Computed values

Compound  Space group  Case  Functional  Result
SrZn2P2  P-3m1  -  r2SCAN  electronic permittivity by r2SCAN 9.53
PtGa2O5  C2/m  -  r2SCAN  volume 12 Å³/atom
BaPtBi  P-6m2  -  r2SCAN, intrinsic part, bands filled at 300 K  spin Hall conductivity in r2SCAN with the spin along its own flow 517 ħ/e S/cm; spin Hall conductivity in r2SCAN 269 ħ/e S/cm
GeAs3  R-3m  temperature: 300, bands: hse06  Boltzmann transport with scattering in proportion to the density of states (r2SCAN's bands fitted to HSE06's, with spin-orbit coupling)  Seebeck coefficient without doping at 300 K, with scattering in proportion to the density of states 30 μV/K
caesium tungstate  Pnma  -  r2SCAN  shear modulus 6 GPa; Young's modulus 17 GPa
As2Te2Se  P21/c  temperature: 300  r2SCAN+rVV10  lattice thermal conductivity along c at 300 K by the Boltzmann equation in r2SCAN 1.15 W/(m K)
Mg4NiPt  I422  -  r2SCAN  density 5.46 g/cm³; energy above competing phases 22 meV/atom; cohesive energy 3.30 eV/atom; states at Fermi level 0.26 per eV per atom
Ga2OCl4(0 0 1) slab  P-1  -  r2SCAN+rVV10  surface energy 0.2 J/m2